DFT results

Crystal & Space group & Method & Remark & Formation energy [eV per atom] \\
\hline
In3Ga4SbAs6 & Cm & DFT-LDA & doubtful: it includes the strain energy of another functional's geometry & -0.21 \\